| Compound | Symmetry | System | Theory | Surface energy [J/m2] |
|---|---|---|---|---|
| HfZrCoAs (hafnium zirconium cobalt arsenide) | P2_1/m, monoclinic | (012) slab | r²SCAN | 1.5 |
| Ti3N (titanium nitride) | R-3c, rhombohedral | (10-10) slab | r²SCAN | 2.5 |
| SrCa3Ti4O12 | Pm | (010) surface | r²SCAN | 1.1 |
| Ba2 Cl1 Cu1 O2(10-14) surface | R-3m, rhombohedral | - | r2SCAN+rVV10 | 0.5 |
| N11 Si6 Y3(111) surface | P4bm, tetragonal | - | r²SCAN | 1.9 |
| ullmannite-type NiSbSe(211) surface | - | no spin | r²SCAN | 0.7 |
| AlTi3N2 (aluminum titanium nitride) | P6_3/mmc, hexagonal | (10-12) slab | r²SCAN | 2.1 |
| TmPt3Ga2 intermetallic | P6_3/mmc, hexagonal | (11-20) slab | r²SCAN | 1.5 |
| Ag2HgGeTe2S2 | C2 | (101) surface | r²SCAN | 0.3 |
| InAlSb2 (indium aluminum antimonide) | P-4m2, tetragonal | (001) slab | r2SCAN+rVV10 | 0.8 |
| TiS (titanium monosulfide) | P-6m2, hexagonal | (10-11) slab | r²SCAN | 1.6 |
| Mg2PtGe2 | C2/m | (20-1) surface | r²SCAN | 0.8 |
| TiSn15Te16 | Im-3m | (12-32) surface | r2SCAN+rVV10 | 0.4 |
| Be8AlSn7As16 (beryllium aluminum tin arsenide) | I-4, tetragonal | (105) slab | r²SCAN | 0.9 |
| Ta2V3Si (tantalum vanadium silicide) | P6_3/mmc, hexagonal | (11-23) slab | PBEsol | 3.0 |
| HoIn intermetallic | Pm-3m, cubic | (210) slab | PBEsol | 1.2 |
| K3 Sb1 Te3(111) surface | P2_13, cubic | - | r2SCAN+rVV10 | 0.3 |
| V2WOs intermetallic | Fm-3m, cubic | (211) slab | r²SCAN | 3.5 |
| Ta4W3 intermetallic | I4/mmm, tetragonal | (001) slab | r²SCAN | 3.2 |
| SmCu6In6 intermetallic | Immm, orthorhombic | (011) slab | r²SCAN | 1.0 |
| VZn2Ga intermetallic | P4/mmm, tetragonal | (111) slab | r2SCAN+rVV10 | 1.9 |
| Zr5N6 (zirconium nitride) | C2/m, monoclinic | (10-1) slab | LDA | 1.5 |
| As1 Cu1 Si1 Zr1(102) surface | P4/nmm, tetragonal | - | r²SCAN | 1.4 |
| LaY2Te4 (lanthanum yttrium telluride) | Cmcm, orthorhombic | (023) slab | r2SCAN+rVV10 | 0.6 |
| CoIn2 intermetallic | Fddd, orthorhombic | (010) slab | r2SCAN+rVV10 | 1.0 |
| α-mercury(11-20) surface | R-3m, rhombohedral | - | r2SCAN+rVV10 | 0.6 |
| Cs3BiSe3 (cesium bismuth selenide) | P2_13, cubic | (110) slab | r²SCAN | 0.2 |
| As1 Sc4 Te3(10-11) surface | P6_3/mmc, hexagonal | - | r2SCAN+rVV10 | 1.0 |
| Zr2Zn3Al intermetallic | Pmm2, orthorhombic | (101) slab | r²SCAN | 1.8 |
| La2MgAl3 intermetallic | R-3m, rhombohedral | (21-31) slab | r2SCAN+rVV10 | 1.2 |
| La3Ni3Ga | Cmcm | (130) surface, no spin | r²SCAN | 0.9 |
| Cd3V2O8 (cadmium orthovanadate) | P2_1, monoclinic | (021) slab | r²SCAN | 0.7 |